Computed values

r2SCAN predicts that a Si₂Ge-back-bonded Ge dangling bond near the interface of SiO2 with strain-free Si0.5Ge0.5(001) (0.9 Å into the Si0.5Ge0.5 from interface 1, total charge 0, reaction: Ge-H + H′2 → Ge-H′ + HH′) (remark: one path at one site in one model; the same calculation in HSE06 missed its lab check) has an energy change of the reaction (products minus reactants) of 0.00 eV.
r2SCAN predicts that an O vacancy (charge +2) in indium zinc oxide (amorphous, 1 In per 5 Zn) (remark: not checked against measurements; a learned potential made the glass; without the cell's charged background, about 0.2 eV higher per unit of positive charge; with the core hole its sign may differ; some sites aren't minima in HSE06; some sites include a lasting rearrangement of the glass) has an initial-state O 1s BE shift (avg. over O within 4 Å of the defect vs. same atoms without it, avg. of 25 sites) of 0.18 eV, an O 1s core-level shift ΔEB in the initial-state approximation, averaged over all O within 4 Å of the defect and referenced to those atoms without the defect (lowest value among 25 sites) of -0.17 eV and a ΔBE(O 1s) (initial state, with defect minus without for the same atoms, mean over O at r ≤ 4 Å from the defect, max over 25 sites) of 0.37 eV.
r²SCAN on r²SCAN+rVV10 geometries gives a surface Ge atom (bonded to 4 Ge, and to Hf of the adsorbate; 1.8 Å below the adsorbate-free surface's top heavy atom) beside the adsorbed product of the step Hf(NMe2)3* → Hf(NMe2)2* + NMe2* (earlier: Hf(NMe2)4 dissociates at its bond to NMe2) on bare Ge(100) p(2×2) surface with tilted dimers (surface coverage 0.78 nm⁻²) (remark: the product may have lower forms) a Bader effective charge of germanium in the ground state of -0.36 e and a QTAIM charge of Ge in the presence of the core hole, including the hole's charge of -0.63 e.
r²SCAN on HSE06 geometries predicts that the Pt(Ga) defect in zinc-blende gallium(III) phosphide [F-43m] (charge +1, spin 1, about Cs symmetry, nucleus: P with 4 Ga at 2.35 to 2.36 Å, 5.96 Å from the atom with the most spin, mean of 2 alike) (remark: the ground state is unsure; the isotropic part lacks core polarization) has an A_iso(³¹P) of 21.6 MHz and a dipolar ³¹P hyperfine coupling T (A∥ = A_iso + 2T) of 7.59 MHz.
r²SCAN+rVV10 gives polar orthorhombic (Pca21) HfO2 with Nd on 6.25% of the cation sites and compensating vacancies on 1.56% of the O sites ((111) film at +2% biaxial strain, one quasi-random Hf30Nd2O63 cell, lowest unconstrained path found for polarization reversal in 32 formula units) (remark: not checked against measurements) a ferroelectric switching barrier of 43.8 meV per formula unit.
ωB97M-V/C-PCM//B3LYP-D4 gives the aqueous cleavage of the Si-N bond of SiF3-N(CH3)SiH3 (a cluster model of SiCN) by OH⁻ (3 further explicit waters, etchant at 1 mol/L, associative path) (remark: this method missed its lab check; ωB97M-V's Si-N barriers are far below those from measured etch rates) a free energy of activation ΔG_act (25 °C, max. rise from reactants or any prior minimum) of 45.7 kJ/mol and a lg(k/s⁻¹) per bond from Eyring theory at 25 °C and c(etchant) = 1 mol/L of 4.8.
B3LYP-D4/C-PCM predicts that the intermediate in the aqueous oxidation of the Si-H bond of Si(OH)3-H by peracetic acid with HF (3 further explicit waters, etchant at 1 mol/L, its parts already together, multistep oxidation; at this point: adduct) has a d(Si–H) for the bond to the leaving group of 1.487 Å.
HSE06 predicts that Ca on Y's site in cubic Y2O3 [Ia-3] (charge 0, spin 1/2, on the Y site with 6 O at a mean 2.28 Å, about C1 symmetry, nucleus: O with 3 Y at 2.24 to 2.28 Å and 1 Ca at 2.37 Å, 2.96 Å from the atom with the most spin) (remark: a lower, rearranged state exists) has a p contribution to the site's PAW-sphere spin magnetisation of 0.024 electrons.
r²SCAN+rVV10 predicts that F at the coincidence interface of Ru(0001) with two sheets of graphene (most stable interstitial site, one solute atom per 0.82 nm², matched at 13:16 surface cells, rotated by 13.9°, graphene strained by -1% and -1%) (remark: not checked against measurements; an idealized interface, with no sites tried inside the graphene) has an E_seg relative to a substitutional site in bulk Ru (negative if bound) of -2.97 eV.
HSE06 on r²SCAN geometries predicts that an O atom (of a hydroxyl; neighbours Zn at 1.93 Å (which has 5 O), In at 2.08 Å (6 O); H at 0.996 Å; 1.0 Å from the defect) at interstitial H (charge +1; as a hydroxyl; nearest metals In at 2.6 Å, In at 2.6 Å, Zn at 2.7 Å, In at 2.8 Å and In at 3.3 Å) in amorphous In-Ga-Zn oxide (In:Ga:Zn = 10:1:1) (remark: such values missed their lab check; a learned potential made the glass; the sign means little, as η is near 1) has a ¹⁷O C_Q of 4.20 MHz and an electric field gradient asymmetry parameter of 0.94.
HSE06 predicts that the Nb(Al) defect in corundum (aluminium oxide) (overall spin moment 2 μB when the defect charge is 0, 3 μB when it is -1) has a (−/0) CTL above the VBM of 6.18 eV and a (−/0) CTL below the CBM of 1.94 eV.
r²SCAN+rVV10//rev-vdW-DF2 gives the CH3C(CH)O adsorbate on the Al/Ru-terminated RuAl(110) facet (remark: the same calculation in rev-vdW-DF2 missed its lab check; the slab's lower magnetic state isn't used) a formation energy taking CH4(g), H2O(g) and H2(g) as reference states of 2.17 eV.
ωB97M-V/SMD//B3LYP-D4 predicts that the third intermediate in the aqueous cleavage of the Si-N bond of SiF2-NH in the ring SiF2NH(SiH2NH)2 (a cluster model of silicon nitride) by water (helped by H3PO4) (3 further explicit waters, etchant at 1 mol/L, associative path; at this point: adduct) has a bond order (Wiberg) of the Si–N linkage to the departing fragment of 0.66, a charge of the central Si in Knizia's intrinsic atomic orbital scheme of 1.85 e and a leaving-nitrogen IAO charge of -1.20 e.
r2SCAN predicts that one impact of a neutral 25 eV Ar atom on initially bare TiN(100), after 11.2 exchanges per nm² of N for 2 O (incident along the normal, on a line that passes 1.72 Å from O 0.4 Å above the top and 1.61 Å from O 0.2 Å above the top, slab at 0 K, at the moment of the greatest force on the projectile) (remark: not checked against measurements; one trajectory, not a mean) has a potential energy referenced to the undisturbed surface and a distant projectile of 13.29 eV.
rev-vdW-DF2 gives the elementary step Ir(CH2CHCH2)(CO)3* → Ir(CO)3* + CH2CHCH2* over Ir(111) in the presence of 5.6 preadsorbed CO species per nm² (1.61 nm² surface supercell) (remark: the barrier may be far too high, as the path may not begin at the reactant's lowest pose) an Ir-C separation at the saddle point for the dissociating bond of 2.59 Å, a TS imaginary mode frequency with a frozen slab (absolute value) of 181 cm⁻¹, a net adsorbate charge at the transition state from Bader analysis of -0.31 e and a ZPE difference between transition state and initial state of -0.05 eV.
r²SCAN with a full core hole predicts that an O atom (neighbours Ga at 1.88 Å (which has 4 O), Ga at 1.90 Å (5 O), Ga at 1.91 Å (4 O); 2.16 Å from the defect) at an O vacancy (charge +2; the missing O was bonded to 2 Ga and 1 Zn; nearest metals Ga at 2.1 Å, Ga at 2.5 Å, Zn at 2.6 Å, Ga at 2.9 Å and Ga at 3.3 Å) in gallium zinc oxide (amorphous, 5 Ga per 1 Zn) (1 eV broadening applied, energy calibrant: measured ZnO peak) (remark: not checked against measurements; a learned potential made the glass; includes a lasting rearrangement of the glass) has an O K-edge absorption cross section at the 1st of 2 peaks of 1.47 Mb and a cross section at the 2nd of 2 maxima in the O K-edge NEXAFS of 0.95 Mb.